First-principles data

formula; space group; case; functional; remark; result
4H-carborundum; P6_3mc; N(C)–H(i) center, 4H polytype, charge 0, Cs symmetry, atom: the defect's N, with 4 Si and 1 H as neighbours; DFT (r2SCAN); -; "ωE (stiffest axis, all other atoms clamped) 656 cm⁻¹; Einstein-oscillator wavenumber ν̃_E for one atom vibrating along its second-stiffest axis in an otherwise rigid lattice 651 cm⁻¹; ν̃_E (softest axis, all other atoms fixed) 555 cm⁻¹"
amorphous In-Ga-Zn-O (In:Ga:Zn = 2:1:3); -; "In atom (bonded to 5 O; 2.99 Å from the defect) at an O vacancy (charge +2; the missing O was bonded to 2 In and 2 Zn; nearest metals Zn at 2.5 Å, Zn at 2.5 Å, In at 2.5 Å, In at 3.0 Å and Zn at 3.1 Å)"; DFT (r2SCAN); "such values missed their lab check, which had only other elements; a learned potential made the glass"; "¹¹⁵In NMR quadrupolar coupling parameter C_Q 316 MHz; quadrupolar asymmetry parameter ηQ 0.63"
MoCl5 on an AlN(0001) slab with NH2 on three out of four top Al atoms and NH3 on the others; -; coverage 1.00 per nm², intact; r²SCAN+rVV10; "the gap nearly closes, so it's sensitive to the cell and method; the slab has an unscreened polarization field; at best metastable, as a reacted form is lower in r2SCAN+rVV10"; "closest nonbonded contact between adsorbate Cl and surface H 2.61 Å; largest change in Mo-Cl bond length on adsorption 0.066 Å"
reaction BH3(thf)(g) + e⁻ → BH2(thf)⁻(g, loosely bound fragments) + H(g); -; thf: tetrahydrofuran; B2GP-PLYP-D3(BJ)//ωB97X-D3(BJ); "not checked against measurements; a ground state's spin is unsure"; thermodynamic threshold (T = 0 K) 4.81 eV
non-crystalline SiO2 with 4.1 surface OH groups per square nanometer; -; "reaction O-H* + MoCl5 → O-MoCl4* + HCl at a full inhibitor layer of butanoic acid (bound by nPrCOOH + OH* → C4H7O2* + H2O; 3.4 per nm²), 1.45 nm² cell, gas at 10 Pa"; transition-state theory on optB88-vdW//r²SCAN+rVV10; "not checked against measurements; an unconfirmed saddle; one patch of a glass that a learned potential made; the separated products may be too high; the slab has a lower form; with estimated vibrations"; "log10 of the net rate per site in s⁻¹ at 250 °C, for this reaction in the absence of competing ones -13.9; log10 of the net rate per site in s⁻¹ at 400 °C, for this reaction in the absence of competing ones -10.8; log10 of the net rate per site in s⁻¹ at 550 °C, for this reaction in the absence of competing ones -8.9"
bare Cu(111) slab; -; "F atom (bonded to C; F-C 1.35 Å; one of 2 alike) of intact adsorbed hexafluorobutadiene, coverage 1.14 per nm²"; r²SCAN+rVV10; -; height above the topmost non-hydrogen atom of the adsorbate-free surface 2.4 Å
solid Ti(C16H34N2O2)(OiPr)2 (C16H34N2O2 has SMILES CN(CCN(C)CC([O-])C(C)(C)C)CC([O-])C(C)(C)C); -; molecular crystal, space group P-1, 2 formula units per primitive cell; r²SCAN+rVV10//rev-vdW-DF2; the same calculation in rev-vdW-DF2 missed its lab check on differences between like compounds; "E_sub (no ZPE or thermal corrections) 143.3 kJ/mol; sublimation enthalpy at 298 K from the static energy with a −2RT correction 138.3 kJ/mol"
reaction ScHCp2* + H* → ScCp2* + H2* on Al/Sc-terminated Al3Sc(111); -; -; harmonic transition-state theory on r²SCAN+rVV10//rev-vdW-DF2; "the same calculation in rev-vdW-DF2 missed its lab check on barriers; only an estimate, as no saddle converged"; "log10 of the forward rate constant in s⁻¹ at 200 °C, per site at unit coverages -1.1; log10 of the forward rate constant in s⁻¹ at 300 °C, per site at unit coverages 1.4; log10 of the forward rate constant in s⁻¹ at 400 °C, per site at unit coverages 3.1; log10 of the reverse reaction rate per site in s⁻¹ at unit coverages and 300 °C 6.4"
monoclinic hafnium(IV) oxide; P2_1/c; C(O)–Si(Hf) center, charge -2, at a 4-fold site of O, C1 symmetry; RPBE at r²SCAN's lattice; -; "mean separation of the defect's silicon atom from 2 neighbouring oxygen atoms 1.694 Å; bond length r(C–Si) in the defect centre 1.835 Å"
gas-phase reaction SnCl3(NMe2) → SnHCl3 + MeN=CH2; -; -; transition-state theory on PBE0-D3(BJ); not checked against measurements; "lg(k∞/s⁻¹) at T = 200 °C -13.4; lg(k∞/s⁻¹) at T = 300 °C -8.7; lg(k∞/s⁻¹) at T = 400 °C -5.4"
O interstitial in low-density amorphous InGaZnO4 (5.53 g/cm³); -; at a site where it rests at charge 0 as a peroxide ion, with O bonded to Ga at 1.87 Å, Zn at 1.95 Å, and O bonded to Zn at 1.96 Å, Zn at 2.19 Å; HSE06 (relaxed in HSE06); "a learned potential made the glass; not checked against measurements, and a related check on crystals missed; one site in one model; includes a lasting rearrangement of the glass; the glass itself moved as HSE06 relaxed it"; correlation energy U including structural relaxation 0.31 eV
diffusion of the Al vacancy along the Σ5 (310)[001] symmetric tilt grain boundary in CsCl-type IrAl; -; -; RPBE; not checked against measurements; "ΔEm ([001]) 0.91 eV; ΔEm ([1-30]) 3.08 eV; migration barrier along the easiest direction, referenced to bulk -1.30 eV; migration barrier in the easiest direction minus the bulk's, plus the segregation energy -0.94 eV"
fcc nickel; -; migration of the Cu(Ni)–Va(Ni) pair, path: the lowest for long-range travel; RPBE; "a rival form or path lies close; this method missed its lab check"; "migration volume (positive if pressure raises the barrier) 1.9 Å^3; lowest slope of migration energy vs. tensile biaxial strain in the (111) plane among hop orientations -31 meV/%; maximum ∂Em/∂ε_biax over orientations, (111) plane, tensile strain positive -28 meV/%; minimum strain derivative of the migration barrier over orientations, uniaxial stress along [100] (tensile strain positive) -76 meV/%; largest (most positive) strain coefficient of the migration energy among orientations, under uniaxial tension along [100] 33 meV/%"
Al(CH3CH(CH2)CH3)2Br → Al(CH3CH(CH2)CH3)2 + Br (all species adsorbed, Al3Ti(110), Al termination); -; -; RPBE//rev-vdW-DF2; -; "intrinsic activation energy of the surface step, from the adsorbed reactant 0.06 eV; apparent activation energy relative to the gas-phase reactant 0.05 eV"
amorphous Ga-Zn-O with Ga:Zn = 5:1; -; "O atom (bonded to 3 Ga; 3.44 Å from the defect) at interstitial H (charge -1; as H on metal; nearest metals Ga at 1.7 Å, Ga at 2.0 Å, Ga at 2.2 Å, Ga at 2.7 Å and Ga at 2.9 Å)"; DFT (r2SCAN); "such values missed their lab check; a learned potential made the glass; usually not the lowest form at this charge; the sign means little, as η is near 1"; "¹⁷O quadrupole coupling C_Q (eQV_zz/h) 5.52 MHz; quadrupolar asymmetry parameter ηQ 0.95"
orthorhombic iridium monosilicide; -; -; hybrid DFT (HSE06); "not checked against measurements; the lattice has imaginary phonons at 295 K in one or more functionals"; "ballistic conductance per unit area across the (111) plane 0.557 ×10¹⁵ S/m²; mean ballistic G/A, averaged over all planes 0.423 ×10¹⁵ S/m²"
an isolated pair of neutral B and Cl atoms; -; lowest electronic state found, classical scattering by the repulsive part of the potential, B striking Cl at rest, by laboratory energy; scalar-relativistic r²SCAN; not checked against measurements; "Sn at 130 eV 91.8 eV Å²; Sn at 391 eV 134 eV Å²; Sn at 1305 eV 177 eV Å²; Sn at 3915 eV 192 eV Å²"
glassy HfAl2O5; -; reaction Al-O + H2O → Al-OH + H-O of one molecule with one Al-O bond, at one 1.77 Å bond picked as typical, with the attacked Al bonded to 4 O, and the leaving O to 2 Al and 1 Hf at angles of 113° and 142° to the bond, at the transition state; r²SCAN+rVV10; "a learned potential made the glass; other bonds change too; the attacked bond doesn't fully break; a higher saddle may lie on the way"; "Al–O distance for the scissile bond (attacked to departing atom) 1.87 Å; interatomic distance from the attacked Al center to the O of the reacting molecule 2.28 Å; distance between the attacking molecule's oxygen and the transferring hydrogen 1.29 Å; distance of the transferred hydrogen atom from the leaving oxygen atom 1.12 Å"
perovskite CaTiO3 with 1 Y for Ti and 1 interstitial H in 8 formula units; -; lowest arrangement found, stress-free, space group P1, pseudocubic axes a ≤ b ≤ c; DFT (PBEsol); the same calculation in PBEsol on the r2SCAN+rVV10 structure missed its lab check; "optical dielectric constant along the a axis 5.48; ion-clamped dielectric constant along b 5.38; ε^∞_cc 5.30"
reaction MoCp(CO)(NO)* → Mo(CO)(NO)* + (Cp)* on Mo(110); -; -; harmonic transition-state theory on rev-vdW-DF2; "this method missed its lab check on barriers; a much lower path may exist; an earlier saddle may be higher; no saddle, and the path may rise further"; "base-10 logarithm of the forward reaction rate constant in s⁻¹ at 200 °C -7.0; base-10 logarithm of the forward reaction rate constant in s⁻¹ at 300 °C -3.6; base-10 logarithm of the forward reaction rate constant in s⁻¹ at 400 °C -1.2; log10 of the reverse reaction rate per site in s⁻¹ at unit coverages and 300 °C -1.6"
[WO2Cl(OH)2(H2O)]- in aqueous media; -; distorted octahedral, singlet; B3LYP-D4/C-PCM with no outer waters; -; highest vibrational wavenumber in the harmonic approximation 3812 cm⁻¹
amorphous In-Ga-Zn-O (In:Ga:Zn = 4:2:3); -; O atom (neighbours Ga at 1.83 Å (which has 4 O), In at 2.19 Å (6 O), In at 2.24 Å (6 O), Zn at 2.33 Å (5 O)), defect-free, quenched sample 3, 1 eV broadening, energy scale calibrated to ZnO's measured peak; r²SCAN with half a core hole; "not checked against measurements; a learned potential made the glass"; "maximum cross-section σ_max of the 1st of 2 O K-edge absorption peaks 1.13 Mb; maximum cross-section σ_max of O K-edge absorption peak 2 of 2 1.04 Mb"
aqueous cleavage of the Si-O bond of SiH2(OSiH3)-OSiH3 (a cluster model of hydrogen silsesquioxane) by acid hydrolysis with H3O⁺; -; 3 further explicit waters, etchant at 1 mol/L, associative path; DLPNO-CCSD(T)/CBS//B3LYP-D4 plus ωB97M-V/SMD solvation; "this method missed its lab check; probably too high, as the hydronium must stay beside the bond"; "G_rel of the reactant complex (RC) at 25 °C, with the infinitely separated reactants set to zero 43.9 kJ/mol; ΔG_TS1 referenced to the separate reactants (Si–O bond making and H transfer, T = 25 °C) 87.4 kJ/mol; free energy of the adduct intermediate relative to the isolated reactants at 25 °C 72.6 kJ/mol; ΔG‡ of the second TS (Si–O scission with H transfer, 25 °C) measured from the separated reactants 89.0 kJ/mol; free energy of the product complex with respect to the isolated reactants at 25 °C 58.9 kJ/mol"
tetragonal tungsten silicide (WSi2); I4/mmm; suspended (110)-oriented film, 0.68 nm in thickness,, 3 atomic layers, 300 K, current along [1-1-1], by projection on atomic spheres; DFT (r2SCAN); -; "G_layer/G_total (ballistic, layer 1 from the top, W/Si) 40.1 %; G_layer/G_total (ballistic, layer 2 from the top, W/Si) 19.8 %"
aqueous conversion of [Cr(HO2)2(OH)(H2O)3] (octahedral, quartet, ligand bound by 2 O, protonated at O ×2) to [Cr(HO2)(O2)(H2O)3] (octahedral, quartet, ligand bound by 3 O, protonated at O); -; "balanced by liquid water; ligand, in any protonation state: peroxide"; ωB97M-V/SMD//B3LYP-D4 with no outer waters; not checked against measurements; change in standard Gibbs free energy at 25 °C 11.3 kJ/mol
α-aluminum(III) oxide; -; Cl(O)–Va(Al) center, charge -2; DFT (r2SCAN); such values missed their lab check; "initial-state ΔEB(O 1s), defective minus perfect crystal, for a single atom 3.1 Å from the defect centre (lower signed value of 2 site types there) -0.65 eV; O 1s BE(defective) − BE(pristine), initial state only, single atom, higher-valued of 2 kinds of site at 3.1 Å from the defect centre -0.59 eV"
atomic nitrogen adsorbed on the Si(100)-(2×1) surface with one OH and one H per dimer, all OH groups on the same side of the dimer row; -; coverage 0.85 per nm²; HSE06-D3//r²SCAN+rVV10; "not checked against measurements; the gap nearly closes, so it's sensitive to the cell and method; a bond of the surface opens"; "adsorption energy E_ads (negative = exothermic) -4.77 eV; Ead referenced to 0.5 N2 0.14 eV"
amorphous In2O3; -; "H atom (neighbours In at 1.75 Å (which has 5 O), In at 2.26 Å (5 O); nearest O at 2.33 and 2.45 Å) at interstitial H (charge -1; as H on metal; nearest metals In at 1.8 Å, In at 2.3 Å, In at 2.5 Å, In at 2.5 Å and In at 3.2 Å)"; LAK on r²SCAN geometries; "such values missed their lab check, which had only other elements; a learned potential made the glass; usually not the lowest form at this charge"; "C_Q(²H) 0.063 MHz; quadrupolar asymmetry parameter ηQ 0.02"
the gas-phase ion-pair formation e⁻ + Ta(NH2)2 → Ta(NH2)⁺ + NH2⁻ + e⁻; -; -; PBE0-D3(BJ)//ωB97X-D3(BJ); "not checked against measurements; a ground state's spin is unsure"; thermodynamic threshold (T = 0 K) 10.54 eV
cubic nickel monoaluminide (NiAl); Pm-3m; random distribution of nickel vacancies, 6.1 per 100 lattice sites, or 12% of the Ni sites; DFT (PBEsol); -; density of states at the Fermi level 0.39 states/(eV atom)
amorphous In-Ga-Zn-O (In:Ga:Zn = 2:3:1); -; "O atom (bonded to 2 Ga and 1 Zn; 2.94 Å from the defect) at interstitial H (charge -1; as a hydroxyl; nearest metals Ga at 2.3 Å, Ga at 2.4 Å, Ga at 2.5 Å, In at 2.5 Å and In at 2.8 Å)"; DFT (r2SCAN); "not checked against measurements; a learned potential made the glass; it may ionize in a larger cell; metals trap two of the electrons, and in HSE06 such forms are almost never as stable as charge +1; without the cell's charged background, about 0.2 eV higher per unit of positive charge; with the core hole its sign may differ"; "initial-state O 1s core-level binding energy shift relative to the O average in the defect-free film -1.18 eV; initial-state O 1s core-level binding energy shift relative to the same atom in the defect-free structure -0.63 eV"
Ru–CH3C(CH)C(CH2)CH3 bond cleavage in Ru(CH3C(CH)C(CH2)CH3)(CO)3*, yielding Ru(CO)3* and CH3C(CH)C(CH2)CH3*, on Ru(10-11); -; -; RPBE//rev-vdW-DF2; -; intrinsic activation energy of the surface step, from the adsorbed reactant 0.30 eV